Simulation summary

Compound; Space group; Functional; Remark; Magnetic moment per atom [μB/atom]
Ba2OTe; I4/mcm; r2SCAN+rVV10; -; 0.0
ThAl3; Pm-3m, No. 221; r²SCAN; -; 0.0
La3I7; P-3, No. 147; r2SCAN+rVV10; -; 0.0
Na2MgIn2S5; R3m, No. 160; r²SCAN; -; 0.0
TiCo2Pt; P4/mmm, No. 123; r²SCAN; -; 0.5
RbAuBr2; I-42m, No. 121; r2SCAN+rVV10; -; 0.0
VTcBr2Cl4; C2/m, No. 12; r2SCAN+U+rVV10; -; 0.0
FeOCl·2H2O; Pmmn, No. 59; r2SCAN+U+rVV10; -; 0.0
Ba2PdF6; Cmce, No. 64; r²SCAN; -; 0.0
BaPbF4; P4/mmm; r2SCAN+rVV10; -; 0.0
LaBiO2Cl2; Imma, No. 74; r2SCANh; -; 0.0
CrVAs2O6; P-31c, No. 163; r2SCAN+rVV10; the magnetic order is undecided; 0.1
ZnGaP2N5; Cc, No. 9; r²SCAN; -; 0.0
CsLaRu2O7; P4/mmm, No. 123; r²SCAN; -; 0.0
RbNa2CoO4; I-42m, No. 121; GGA-PBE; -; 0.0
Cu3SiTe3; R-3, No. 148; r²SCAN; -; 0.0
KNiO2; P212121, No. 19; r2SCAN+U; -; 0.0
Nd3Pt3Bi4; I-43d, No. 220; r²SCAN; 4f moments left out; 0.0
GdFeSi2; Cmcm, No. 63; r²SCAN; -; 0.0
FeNiGe; F-43m; r²SCAN; -; 1.3
K2CoPd2S4; Fmmm, No. 69; r²SCAN; -; 0.0
BaSrPb; F-43m, No. 216; r²SCAN; -; 0.0
ScCoSi2; Cmcm, No. 63; r²SCAN; -; 0.0
Y2OsIr3B4; C2, No. 5; GGA-PBE; -; 0.0